Within r²SCAN, MgFeO2 (No. 141) (remark: doubtful: the run may have ended in a false, metastable or unconverged electronic or spin state) is found to have an enthalpy of formation of -2.07 eV/atom.

TiAl (No. 62) was studied in HSE06, where its enthalpy of formation equals -0.43 eV/atom. As measured, TiAl (L10 (γ), P4/mmm) has a formation enthalpy of -0.39 eV/atom (298 K).

CaAuAg3 (No. 107) was studied in r2SCAN+D3(BJ)-ATM, where its enthalpy of formation equals -0.26 eV/atom.

Within r²SCAN, CaMgPH (No. 166) is found to have an enthalpy of formation of -0.94 eV/atom.

Bi4AsPSe3S (No. 8) was studied in PBEsol, where its enthalpy of formation equals -0.21 eV/atom.

Li5PS (No. 123) was studied in PBEsol+D3(BJ) (remark: doubtful: it includes the strain energy of another functional's geometry), where its enthalpy of formation equals -1.02 eV/atom.

CuBiW2O8 (No. 1) was studied in rVV10 (remark: doubtful: it includes the strain energy of another functional's geometry), where its enthalpy of formation equals -1.91 eV/atom.

Within LDA, ordered PbSbO2Br0.5Cl0.5 (No. 38) is found to have an enthalpy of formation of -1.40 eV/atom.

Within MS2, PdAg (No. 187) is found to have an enthalpy of formation of -0.04 eV/atom.

Within PBEsol, Ti2TaCu3 (P2/m) is found to have an enthalpy of formation of 0.00 eV/atom.

PbCdSnS3 (P3m1) was studied in vdW-DF2, where its enthalpy of formation equals -0.65 eV/atom.

MnCu8 (No. 139) was studied in r²SCAN (remark: not the ground state), where its enthalpy of formation equals 0.00 eV/atom.